With r2SCAN + T-matrix and Boltzmann transport, we obtain for Ba on C's site in C (Fd-3m) (charge +2, 2 unpaired electrons, no free-carrier scattering, 1e20 defects/cm³) (remark: this method missed its lab check on dopants that give free carriers; leaves out scattering by the defect's spin or reorientation) a mean defect-induced phonon scattering rate at 4 THz of 510 ns⁻¹, a mean defect-induced phonon scattering rate at 6 THz of 68 ns⁻¹, a mean defect-induced phonon scattering rate at 8 THz of 43 ns⁻¹, a mean defect-induced phonon scattering rate at 12 THz of 71 ns⁻¹, a mean defect-induced phonon scattering rate at 16 THz of 150 ns⁻¹ and a mean defect-induced phonon scattering rate at 24 THz of 170 ns⁻¹. Calculations on Ta on Al's site in α-Al2O3 (R-3c) (neutral, 2 unpaired electrons, 1e20 defects/cm³) with HSE06 (partly with r2SCAN force constants) + T-matrix and Boltzmann transport (remark: the same calculation in r2SCAN missed its lab check; leaves out scattering by the defect's spin or reorientation; the force constants are rough) yield a mean defect-induced phonon scattering rate at 2 THz of 5.5 ns⁻¹, a mean defect-induced phonon scattering rate at 3 THz of 84 ns⁻¹, a mean defect-induced phonon scattering rate at 4 THz of 520 ns⁻¹, a mean defect-induced phonon scattering rate at 6 THz of 160 ns⁻¹, a mean defect-induced phonon scattering rate at 8 THz of 140 ns⁻¹ and a mean defect-induced phonon scattering rate at 12 THz of 150 ns⁻¹. Calculations on B substituting for P in ZB InP (neutral defect with 2 unpaired electrons, concentration 1 × 10²⁰ cm⁻³) with PBEsol (partly with r2SCAN force constants) + T-matrix and Boltzmann transport (remark: the same calculation in r2SCAN missed its lab check; leaves out scattering by the defect's spin or reorientation; rough, as its electronic state depends on the k-points; sensitive to a small gap between the defect's levels) yield a mean defect-induced phonon scattering rate at 0.5 THz of 0.14 ns⁻¹, a mean defect-induced phonon scattering rate at 1 THz of 6.4 ns⁻¹, a mean defect-induced phonon scattering rate at 1.5 THz of 60 ns⁻¹, a mean defect-induced phonon scattering rate at 2 THz of 73 ns⁻¹ and a mean defect-induced phonon scattering rate at 3 THz of 8.5 ns⁻¹. Calculations on P substituting for Ga in ZnInGaO4 (zinc indium gallium oxide) (R3m) (ordered model, q = +2, n_def = 1×10²⁰ cm⁻³, without phonon-carrier scattering) with PBEsol (partly with r2SCAN force constants) + T-matrix and Boltzmann transport (remark: the same calculation in r2SCAN missed its lab check on dopants that give free carriers; the defect's scattering is probably a little low; the real, disordered material conducts heat much less well) yield a mean defect-induced phonon scattering rate at 0.5 THz of 0.018 ns⁻¹. Calculations on Si substituting for Se in zincblende ZnSe (F-43m) (neutral defect with 2 unpaired electrons, concentration 1 × 10²⁰ cm⁻³) with r2SCAN + T-matrix and Boltzmann transport (remark: this method missed its lab check; leaves out scattering by the defect's spin or reorientation; rough, as its electronic state depends on the k-points) yield a mean defect-induced phonon scattering rate at 0.5 THz of 1.3 ns⁻¹, a mean defect-induced phonon scattering rate at 1 THz of 160 ns⁻¹, a mean defect-induced phonon scattering rate at 1.5 THz of 59 ns⁻¹, a mean defect-induced phonon scattering rate at 2 THz of 50 ns⁻¹ and a mean defect-induced phonon scattering rate at 3 THz of 36 ns⁻¹. With HSE06 (partly with r2SCAN force constants) + T-matrix and Boltzmann transport, we obtain for B substituting for Ga in corundum-type Ga2O3 (charge state +4, off-center B, free-carrier scattering neglected, defect concentration 1×10²⁰ cm⁻³) (remark: the same calculation in r2SCAN missed its lab check on dopants that give free carriers; the defect's scattering is probably a little low; rough, as an atom is too loosely held to be harmonic) a mean defect-induced phonon scattering rate at 1.5 THz of 200 ns⁻¹, a mean defect-induced phonon scattering rate at 2 THz of 220 ns⁻¹, a mean defect-induced phonon scattering rate at 3 THz of 200 ns⁻¹, a mean defect-induced phonon scattering rate at 4 THz of 170 ns⁻¹, a mean defect-induced phonon scattering rate at 6 THz of 180 ns⁻¹ and a mean defect-induced phonon scattering rate at 8 THz of 200 ns⁻¹.